First-principles data

When C36H30Cl6Te3 (R-3) is calculated with r²SCAN+rVV10, the mean net atomic charge of C from Bader analysis is -0.09 e, the mean net atomic charge of H from Bader analysis is 0.08 e, the mean net atomic charge of Te from Bader analysis is 1.49 e and the mean net atomic charge of Cl from Bader analysis is -0.59 e. When LaMg4Sc5 (P4/mmm, no. 123) is calculated with r2SCAN, the principal component of the electric field gradient at the lanthanum site is -9.67 ×10²¹ V/m², the quadrupole asymmetry parameter for lanthanum is 0.00, the magnitude of the La quadrupole coupling constant is 48.2 MHz and the highest La NQR frequency is 10.3 MHz. When Au6CrPd2 (C2/m, no. 12) is calculated with r2SCAN, the E_f is -0.1 eV/atom. We ran r²SCAN+rVV10 on BaCuScSe3 (P2_1/m, no. 11) and found that its hole effective mass along the b axis is 0.39 m0, its hole effective mass at 11° from [101] is 1.9 m0 and its hole effective mass at 6° from [10−1] is 8.6 m0. When N6ScTi4 (Cmcm, no. 63) is calculated with r2SCAN, the average atomic basin volume of scandium from Bader analysis is 8.7 Å3, the average atomic basin volume of titanium from Bader analysis is 7.4 Å3 and the average atomic basin volume of nitrogen from Bader analysis is 12.1 Å3. We ran r2SCAN on Hf2Pd (Fd-3m, no. 227) and found that its ε2^inter(3 eV) is 14 and its ε2^inter(5 eV) is 8.8. When CLiPaSe (R-3m, no. 166) is calculated with r2SCAN, the mean net atomic charge of Li from Bader analysis is 0.87 e, the mean net atomic charge of Pa from Bader analysis is 2.21 e, the mean net atomic charge of C from Bader analysis is -1.65 e and the mean net atomic charge of Se from Bader analysis is -1.43 e. When C14H12Br2N2Pb (C2/c) is calculated with r²SCAN+rVV10 shifted to the HSE06 gap, the n(589 nm) at 22° from c is 1.80, the index of refraction along b at a wavelength of 589 nm is 2.07 and the RI at 589 nm (vibration direction 44° from a) is 2.21.